According to binary-encounter-Bethe (BEB) theory on G0W0 levels//ωB97X-D3(BJ), gaseous W(OH)2 (name: dihydroxotungsten) (remark: not checked against measurements; a ground state's spin is unsure) has a total electron ionization cross section at 8 eV of 0.339 Å², a total electron ionization cross section at 10 eV of 1.39 Å², a total electron ionization cross section at 12 eV of 2.33 Å², a total electron ionization cross section at 15 eV of 3.78 Å², a total electron ionization cross section at 20 eV of 5.95 Å² and a total electron ionization cross section at 30 eV of 8.62 Å². According to LDA, antipolar Pbca-Hf$_{0.5}$Zr$_{0.5}$O$_2$ with 6.25% of the host cations replaced by magnesium and 3.12% of the oxygen sites left vacant to compensate (polar-phase (001) in-plane lattice, ε$_∥$ = 0%, this phase in its lowest-energy epitaxial orientation, single quasirandom Hf$_{15}$Zr$_{15}$Mg$_2$O$_{62}$ supercell) (remark: not checked against measurements) has a min(a$_{pc}$, b$_{pc}$, c$_{pc}$) of 5.002 Å, an intermediate pseudo-cubic cell parameter of 5.025 Å and a maximum pseudocubic lattice parameter of 5.167 Å. At the transition-state theory on HSE06-D3(BJ)//r²SCAN+rVV10 with a ωB97M-V cluster correction level, the etch step (*Ge)GeH(OH)2 + HCl(g) → *GeH + GeHCl(OH)2(g) (HCl breaking the last Ge-Ge back bond) on Ge(111) with a monolayer of H (one on each outermost Ge atom) (1.25 nm² surface cell) (remark: r2SCAN+rVV10 missed its lab check on barriers) shows a log base 10 of the number of barrier crossings per second per open site from the gas at 25 °C and 1 Torr of -20.5, a log base 10 of the number of barrier crossings per second per open site from the gas at 250 °C and 1 Torr of -10.7, a log base 10 of the number of barrier crossings per second per open site from the gas at 600 °C and 1 Torr of -5.4, a decadic logarithm of the barrier-crossing rate constant in s⁻¹ from the adsorbed state at 25 °C of -15.4, a decadic logarithm of the barrier-crossing rate constant in s⁻¹ from the adsorbed state at 250 °C of -3.6 and a decadic logarithm of the barrier-crossing rate constant in s⁻¹ from the adsorbed state at 600 °C of 2.7. According to B3LYP-D4/C-PCM with no outer waters, the aqueous species Cr(CH$_3$N$_5$)(OH)$_2$(H$_2$O)$_3$⁺ (octahedral, quartet, ligand bound by 1 ring N, protonated at ring N; ligand, in any protonation state: 5-aminotetrazolate) has a Cr–N_ring bond distance of 2.058 Å, a shortest bond distance r(Cr–OH) of 1.881 Å, a largest Cr–O(hydroxido) bond distance of 1.895 Å, a d$_{min}$(Cr–OH2) of 2.080 Å and a Cr–H2O bond length (max) of 2.110 Å. According to harmonic transition-state theory on RPBE//rev-vdW-DF2, the reaction CoCl2* + Si* → CoCl* + SiCl* on Si-terminated CoSi2(111) precovered with 16.1 Si per nm² (1.12 nm² cell) (remark: the barrier may be too low, as DFT didn't follow the whole path; DFT didn't follow the whole path) has a log₁₀(k_−1/s⁻¹), reverse step, per site with θ = 1 for each reacting adsorbate, T = 300 °C of 8.8. According to ωB97M-V/C-PCM//B3LYP-D4, the reaction Si(CH$_3$)(NH$_2$)$_2$-NHSiH$_3$ + HF + H$_3$PO$_4$ (aq, Si-N cleavage, SiCN cluster model) (associative mechanism, 3 additional explicit waters, preformed etchant complex at 1 mol/L) (remark: this method missed its lab check) has a fourth transition-state free energy with respect to infinitely separated reactants (silicon–nitrogen bond cleavage, 25 °C) of -51.0 kJ mol⁻¹ and a free energy of the product complex with respect to the isolated reactants at 25 °C of -104.4 kJ mol⁻¹. According to r²SCAN+rVV10 + transition-state theory with a kT/h prefactor, O vacancy close to the Ge(001)/GeO$_2$ interface (1.9 Å into the amorphous GeO2 from interface 1, total charge 0, reaction: Ge-Ge + HF → Ge-F + H-Ge) (remark: one path at one site in one model; an end point may not be fully relaxed; the products have a lower arrangement; not checked against measurements) has a zero-point-corrected log10 of the reverse reaction rate in s⁻¹ at 125 °C of -2.1 and a zero-point-corrected log10 of the reverse reaction rate in s⁻¹ at 400 °C of 4.3. At the r²SCAN on r²SCAN+rVV10 geometries level, intact adsorbed BuOH on hydroxylated ($\bar{1}$11) face of monoclinic-phase ZrO$_2$ bearing 4.5 bridging OH groups per square nanometer (coverage 0.75 × 10¹⁴ cm⁻²) (remark: a bond of the surface opens) shows a change in the vacuum energy level from the adsorbate-free to the adsorbate-covered surface of -0.32 eV.